First-principles data

Crystal	Symmetry	Theory	R at λ = 450 nm [%]	R at λ = 550 nm [%]	R at λ = 633 nm [%]	R at λ = 650 nm [%]
tetragonal Ta3Mn2Rh	P4/mmm	DFT (r2SCAN)	55	55	55	55
orthorhombic Mg2AgIn3	Pmm2	DFT (r2SCAN)	82	83	81	81